First-principles data

Calculations on ScSeO3Cl in P21/m with PBEsol (remark: doubtful) yield a mh* (harmonic average over directions) of 1.786 m_e.
Calculations on ordered CsSbS₀.₅Te₁.₅ in P1 with PBEsol yield a mh* (harmonic average over directions) of 1.370 m_e, an arithmetic mean of the Voigt and Reuss shear moduli of 4.99 GPa, a Young's modulus (Voigt–Reuss–Hill average) of 12.95 GPa, a maximum phonon frequency at Γ (simulation cell) of 336.7 cm-1, a ν_VRH of 0.297 and a polycrystalline longitudinal sound velocity of 1.937 km/s.
Calculations on K₃Pr₂YS₆ in C2/m with r2SCAN+SOC yield a mh* (harmonic average over directions) of 1.092 m_e, a maximum local spin moment of 1.858 Bohr magnetons and a max. abs. orbital moment on a single atom of 0.406 Bohr magnetons.
Calculations on SrNb₂Se₆ in C2/m with r²SCAN yield a mh* (harmonic average over directions) of 0.447 m_e.
With r²SCAN, we obtain for Tl₂SrPbBr₆ in R3 (remark: doubtful) a mh* (harmonic average over directions) of 1.517 m_e.
With vdW-DF3-opt2, we obtain for La₂Hf₂O₇ in C2/m (remark: doubtful) a mh* (harmonic average over directions) of 1.820 m_e.
Calculations on KHBr₂ in R3̄m with PBEsol yield a mh* (harmonic average over directions) of 1.504 m_e, an arithmetic mean of the Voigt and Reuss shear moduli of 1.54 GPa, a Young's modulus (Voigt–Reuss–Hill average) of 4.40 GPa, an elastic modulus C11 of 11.11 GPa and an elastic modulus C12 of 8.08 GPa.
Calculations on ordered CuGaS₀.₅Te₁.₅ in C2 with r²SCAN yield a mh* (harmonic average over directions) of 0.243 m_e.
Calculations on Rb₂Ba₂BiSb in P4̄m2 with r²SCAN (remark: doubtful) yield a mh* (harmonic average over directions) of 1.645 m_e.
Calculations on Ba₂Sr₂O₃ in Cmm2 with r²SCAN yield a mh* (harmonic average over directions) of 0.922 m_e, a maximum phonon frequency at Γ (simulation cell) of 348.3 cm-1 and a mixing energy relative to Ba₄O₃ and Sr₄O₃ in the P4̄3m structure of 9.272 meV/atom.
Calculations on MgCu₂GeTe₄ in I4̄2m with r²SCAN yield a mh* (harmonic average over directions) of 0.160 m_e.
Calculations on BaPbF₄ in P4/mmm with SG4 yield a mh* (harmonic average over directions) of 2.849 m_e.
Calculations on Sr₂Mg₃O₅ in Immm with HSE06 (remark: doubtful) yield a mh* (harmonic average over directions) of 0.873 m_e.
Calculations on AlGa₃SiO₈ in Cm with PBEsol (remark: doubtful) yield a mh* (harmonic average over directions) of 3.740 m_e.
With r²SCAN, we obtain for ordered K₁.₅Na₀.₅O in P4̄m2 (remark: doubtful: two programs disagree under PBEsol) a mh* (harmonic average over directions) of 4.181 m_e.
With r²SCAN, we obtain for KBaSb in F4̄3m (remark: doubtful) a mh* (harmonic average over directions) of 1.185 m_e.
Calculations on LiH3S2 in C2/m with rVV10 (remark: doubtful) yield a mh* (harmonic average over directions) of 1.323 m_e.
With r²SCAN, we obtain for LiInSnTe₃Se in P1 a mh* (harmonic average over directions) of 0.359 m_e.
With PBEsol, we obtain for LaBiIn2O6 in Imm2 (remark: doubtful) a mh* (harmonic average over directions) of 3.229 m_e.
With LDA, we obtain for Ag₂RbPS₄ in I4̄2m a mh* (harmonic average over directions) of 0.594 m_e.
Calculations on KH₂I in Pmmn with r2SCAN+D3(BJ) (remark: doubtful) yield a mh* (harmonic average over directions) of 1.425 m_e.
With LDA, we obtain for SbAsO₄ in I4₁/a a mh* (harmonic average over directions) of 0.995 m_e, an arithmetic mean of the Voigt and Reuss shear moduli of 17.28 GPa, a Young's modulus (Voigt–Reuss–Hill average) of 49.98 GPa, an elastic modulus C11 of 218.8 GPa and an elastic modulus C12 of 174.1 GPa.
Calculations on MnPtBr₆ in R3̄ with r²SCAN (remark: doubtful) yield a mh* (harmonic average over directions) of 1.744 m_e.
With PBEsol, we obtain for RaAgSF in P4/nmm a mh* (harmonic average over directions) of 0.657 m_e, an arithmetic mean of the Voigt and Reuss shear moduli of 25.78 GPa, a Young's modulus (Voigt–Reuss–Hill average) of 67.43 GPa, an elastic modulus C11 of 101.1 GPa and an elastic modulus C12 of 32.60 GPa.